{"formula": "Pb2Ca2SbBiS", "sg": "I4mm", "xc": "TASK", "hole mass (harmonic mean over directions) [m_e]": 0.403}
{"formula": "rhombohedral CdK4Cl6", "sg": "R-3c", "xc": "LDA", "calculated widest gap near the Fermi level [eV]": 3.904, "calculated gap between filled and empty levels [eV]": 3.904}
{"formula": "orthorhombic V2HfP", "sg": "Cmcm", "case": "v_V[0] center, 24-atom supercell", "xc": "HSE", "density of states within about 0.4 eV of the Fermi level [states/eV per atom]": 0.457}
{"formula": "cation-ordered rock-salt NbLi3O4", "case": "Fe_Nb center, 1 in every 4 substituted", "xc": "r²SCAN", "net spin moment of the cell [μB]": 3, "largest spin moment on one atom [μB]": 2.334}